Computed values

[DFT-r2SCAN] CoGa2La2 [C2/m, #12]: mean atomic volume = 22.9 Å^3/atom
[DFT-r2SCAN] CuPd4Sn2Y [R-3m, #166]: mean atomic volume = 17.6 Å^3/atom
[r2SCAN+rVV10] K2PbSnBr6 [R3]: mean atomic volume = 36.6 Å^3/atom
[DFT-r2SCAN] Ba2CaSr6 [C2/m, #12]: mean atomic volume = 57.2 Å^3/atom
[DFT-r2SCAN] Ba3O7RuSn [I4mm, #107]: mean atomic volume = 14.9 Å^3/atom
[DFT-r2SCAN] ordered Ba0.5Sr0.5 [Imma, #74]: mean atomic volume = 61.0 Å^3/atom
[r2SCAN+rVV10] Br6LiPbPu [P-31c, #163]: mean atomic volume = 31.8 Å^3/atom
[r2SCAN+U] Li2CoGaF8 [Cmmm]: mean atomic volume = 10.4 Å^3/atom
[DFT-r2SCAN] BeRbRhSe3 [Cmcm, #63]: mean atomic volume = 23.3 Å^3/atom
[DFT-r2SCAN] Ag2AlAu5 [Pbam, #55]: mean atomic volume = 17.2 Å^3/atom
[DFT-r2SCAN] Au4Cu3V [Pmma, #51]: mean atomic volume = 15.0 Å^3/atom
[DFT-r2SCAN] AlCo6Sc12 [Im-3, #204]: mean atomic volume = 18.9 Å^3/atom